According to SevenNet-l3i5 (machine-learned potential), tetragonal ordered CdS0.5Te0.5 [P4/mmm, tetragonal] has an E_f of -0.3 eV/atom. At the HSEsol level, a sheet of Sn4S5Se3 (+1% uniaxial strain in its plane, at right angles to a shortest lattice vector, other dimensions held) shows a computed bandgap of 1.7 eV. At the PBEsol level, orthorhombic ordered Hf0.5Ti0.5VO4 [C222, orthorhombic] (-1% biaxial strain parallel to (010)) shows a lattice constant a of 5.296 angstrom, a b-axis lattice constant of 9.853 angstrom, a cell parameter along the c axis of 5.302 angstrom, a mass density of 5.477 g/cm3, an average nearest-neighbor distance of 1.904 angstrom and a shortest Hf–X distance (X in the first shell) of 2.005 angstrom. At the r2SCAN level, orthorhombic O7Sb2V2 [Imma, orthorhombic] shows a magnetization M of 0.0 μB/atom. At the r2SCAN level, rock-salt InN [Fm-3m, cubic] shows a G_VRH of 106.6 GPa, a VRH Young's modulus of 268.4 GPa, an elastic stiffness c11 of 289.6 GPa, an elastic stiffness c12 of 134.0 GPa and an elastic stiffness c44 of 131.6 GPa. According to PBEsol+U, trigonal ordered Mg0.5Zn0.5S0.5Se0.5 [P3m1, trigonal] (at a pressure of 3 GPa) has an average electron effective mass of 0.19 m_e. At the PET-OMat-S (machine-learned potential) level, rhombohedral CdCuMn2Sb2 [R3m, rhombohedral] shows an E_f of 0.2 eV/atom. At the r²SCAN+D3(BJ)-ATM level, tetragonal Hf2KLaO6 [P4/mmm, tetragonal] shows a compression modulus of 181 GPa. According to PBE, YScGaN3 [P3m1] has a lowest optical phonon frequency at Γ (imaginary shown as negative) of 80.97 cm⁻¹ and a mean high-frequency relative permittivity of 9.673. At the PBEsol level, a 2D form of HfSe8Sn3 (biaxially strained in plane by -1%) shows a work function of 5.7 eV. According to MACE-MPA-0 (machine-learned potential), tetragonal BaO6PbZr2 [I4mm, tetragonal] ([100] axis strained uniaxially by +1%) has a V/N of 15 Å³ per atom. According to r2SCAN, tetragonal ordered Hf0.2Ti0.8N [I4/m, tetragonal] ([001] axis strained uniaxially by +1%) has a V/N of 10 Å³ per atom.